Simulation summary

the indium selenide In3Se2 [Fdd2] was studied in r2SCAN+rVV10, where its n(In 5s) per atom summed over filled states equals 1.4, its centroid of the occupied In 5s PDOS (E_F = 0) equals -4.51 eV, its n(In 5p) per atom summed over filled states equals 1.5, its n(Se 4p) per atom summed over filled states equals 4.5 and its centroid of the occupied Se 4p PDOS (E_F = 0) equals -3.17 eV. LaYGa6 [P-6m2] was studied in r2SCAN meta-GGA, where its g(E_F) equals 0.29 per eV per atom. the molybdenum gold nitride Mo3AuN [Pm-3m] was studied in r2SCAN meta-GGA, where its unscreened plasma frequency equals 5.29 eV, its square root of the mean-square Fermi velocity equals 4.30 ×10⁵ m/s and its ρ·λ equals 8.11 ×10⁻¹⁶ Ω m². the La-Cu compound La5Cu [C2/m] was studied in r2SCAN meta-GGA, where its nearest-neighbour bond length d(La–Cu) equals 3.06 Å and its distance between nearest lanthanum atoms equals 3.55 Å.